## KAgPbF6 (space group P312)
DFT (PBEsol) results
incompressibility: 21 GPa

## orthorhombic ZrPbS3Se (space group Cmc21, orthorhombic)
rVV10 results
incompressibility: 25 GPa

## tetragonal LaLuCu2O2Se2 (space group P4mm, tetragonal)
DFT (PBEsol) results
incompressibility: 90 GPa

## rhombohedral TiTaRe2Mo4 (space group R-3m, rhombohedral)
DFT (PBEsol) results
incompressibility: 280 GPa

## monoclinic Cs2Zn2SnTe4 (space group C2/m, monoclinic)
PET-OMAD-S (machine-learned potential) results
incompressibility: 22 GPa

## cubic RuPtGaAl (space group F-43m, cubic)
N12 results
incompressibility: 209 GPa

## trigonal GaAl2BAs4 (space group P3m1, trigonal)
DFT (PBEsol) results
incompressibility: 79 GPa

## cubic Ti6AgAu (space group Pm-3, cubic)
hybrid DFT (HSE06) results
incompressibility: 142 GPa

## MgCdZnO3 (space group P63mc)
DFT (PBEsol) results
incompressibility: 117 GPa

## tetragonal CsRbCa2Sb2 (space group P4mm, tetragonal)
DFT (PBEsol) results
incompressibility: 19 GPa

## VNbMo6 (space group P4/mmm)
DFT (PBEsol) results
incompressibility: 260 GPa

## trigonal RbCu3SSe (space group P3m1, trigonal)
PET-OMAD-S (machine-learned potential) results
incompressibility: 17 GPa